Simulation summary

At the r²SCAN+rVV10 level, a Cl atom (bonded to 3 Pt of the surface) of the adsorbed product of the step MoOCl4 → MoOCl3* + Cl* on bare (111)-oriented platinum surface (coverage = 0.94/nm2) (remark: the program warned about the relaxation's electronic state; the product may have lower forms) shows a minimum adsorbate–substrate bond length d(Cl–Pt) of 2.46 Å, a d$_{max}$(Cl–Pt_surf) of 2.47 Å and a height relative to the topmost heavy atom of the surface before adsorption of 1.8 Å.